Simulation summary

The band of the O-C stretch of CH bonded to two C and O (mixed with the rock of CH3 bonded to C; the higher in wavenumber of 2 such; one mode per cell) at the reacting site after the step O-SiMe3* + [AlMe2(OiPr)]2 → O-Al2Me3(OiPr)2* + SiMe4 (earlier: SiMe3(NMe2) binds at O-H and loses NMe2 as HNMe2) on α-cristobalite SiO2(101) with a single-silanol density of 4.9 nm⁻² (slab model with a cell area of 1.6 nm²) was studied in PBEsol (remark: the product may have lower forms), where its avg. bond length (stretching bonds) equals 1.448 Å.